near-interface O vacancy complexed with 2 H atoms at Al2O3/GaN(0001), interface 1 between GaN (Ga face, (0001)) and amorphous Al2O3, 2.7 Å into the Al2O3 by HSE (remark: one site in one model; this method missed its lab check) => A_iso(1H) of the atom with the highest spin population, q = +1 809.7 MHz
H_i near the nitrided SiO2/4H-SiC(11-20) interface, 0.2 Å into the 4H-SiC from interface 1, bonded to 1 N at charge +1, bonded to 1 Si at charge -1 by HSE (remark: one site in one model; this method missed its lab check) => A_iso(1H) of the atom with the highest spin population, q = 0 1158.9 MHz